{"formula": "Cr3Se4", "sg": "P-1", "xc": "PBEsol+DMFT", "largest lasting moment of a d shell in the paramagnet [μB]": 3.839, "largest instantaneous moment of a d shell [μB]": 3.989}
{"formula": "orthorhombic GaNb3C", "sg": "#63", "xc": "PBEsol+DMFT", "largest lasting moment of a d shell in the paramagnet [μB]": 0.062, "largest instantaneous moment of a d shell [μB]": 1.708, "mass enhancement of the quasiparticles": 1.093}
{"formula": "VRhAs", "case": "(100) film, about 12 Å thick, with P for the outermost As", "xc": "PBEsol+DMFT", "largest lasting moment of a d shell in the paramagnet [μB]": 1.045, "largest instantaneous moment of a d shell [μB]": 2.159, "mass enhancement of the quasiparticles": 1.702}
{"formula": "tetragonal Fe2B", "sg": "#140", "xc": "PBEsol+DMFT", "largest lasting moment of a d shell in the paramagnet [μB]": 0.845, "largest instantaneous moment of a d shell [μB]": 1.925}
{"formula": "wurtzite CdSe", "case": "Cr on the Cd site (Cr_{Cd}), substituted fraction x = 1/18", "xc": "PBEsol+DMFT", "largest lasting moment of a d shell in the paramagnet [μB]": 3.960, "largest instantaneous moment of a d shell [μB]": 4.031}
{"formula": "rhombohedral AlIn2VO6", "sg": "#146", "xc": "PBEsol+DMFT", "largest lasting moment of a d shell in the paramagnet [μB]": 1.959, "largest instantaneous moment of a d shell [μB]": 2.142}
{"formula": "rutile MoO2", "sg": "P42/mnm", "xc": "PBEsol+DMFT", "largest lasting moment of a d shell in the paramagnet [μB]": 1.637, "largest instantaneous moment of a d shell [μB]": 2.127}
{"formula": "monoclinic ZnMnSr2O2S2", "sg": "#8", "case": "Ga on the Zn site (Ga_{Zn}), substituted fraction x = 1/4", "xc": "PBEsol+DMFT", "largest lasting moment of a d shell in the paramagnet [μB]": 4.774, "largest instantaneous moment of a d shell [μB]": 4.798}